First-principles data

With MS2, we obtain for alpha-Ta2C (-1% biaxial strain in the (0001) plane) (remark: doubtful) a mean Fermi speed of 4.218 10⁵ m/s.

Calculations on AuGaTe2 (space group P3m1, No. 156) with optB88-vdW (remark: doubtful) yield a mean Fermi speed of 3.524 10⁵ m/s.

With r2SCAN+rVV10, we obtain for L12 MnNi3 (space group Pm-3m) (remark: doubtful) a mean Fermi speed of 4.214 10⁵ m/s.

With LDA, we obtain for AuGaO2 (space group P4/mmm, No. 123) a mean Fermi speed of 2.304 10⁵ m/s.

With PBEsol, we obtain for Co3Fe (space group Pm-3m, No. 221) (on the lattice of Pt3Fe) a mean Fermi speed of 2.624 10⁵ m/s, an electron spin polarization in an energy window around EF of -76.10 %, a Hill shear modulus of 28.16 GPa, an isotropic Young's modulus in the Voigt–Reuss–Hill (VRH) scheme of 65.87 GPa, an elastic constant C11 of 55.87 GPa and an elastic constant C12 of 21.89 GPa.

With r2SCAN, we obtain for Sb (space group Pm-3m, No. 221) a mean Fermi speed of 16.62 10⁵ m/s.

Calculations on MoVN2 (space group P4/mmm, No. 123) with PW91 yield a mean Fermi speed of 4.272 10⁵ m/s.

With rSCAN, we obtain for dhcp La (space group P63/mmc) (started as P63/mmc) (remark: doubtful) a mean Fermi speed of 2.871 10⁵ m/s.

Calculations on ordered In0.5Ga0.5Se (space group P4/mmm, No. 123) (+4.5% biaxial strain in the (001) plane) with PBEsol (remark: doubtful) yield a mean Fermi speed of 7.731 10⁵ m/s and a strain energy Es of 22.94 meV atom⁻¹.

With PBE, we obtain for MgPb (space group Pmma, No. 51) (+3% biaxial strain in the (001) plane, other dimensions held) a mean Fermi speed of 10.60 10⁵ m/s and a mean biaxial stress (tension positive) of 2.049 GPa.

Calculations on NaTiNBr (space group R3m) (+3% biaxial strain in the (0001) plane, other dimensions held) with SCAN yield a mean Fermi speed of 2.479 10⁵ m/s and a max. atomic spin moment ms of 0.854 μ_B.

Calculations on rock-salt TmAs (space group Fm-3m, No. 225) with r2SCAN yield a mean Fermi speed of 1.202 10⁵ m/s, an electron spin polarization in an energy window around EF of -90.08 % and a max. atomic spin moment ms of 1.627 μ_B.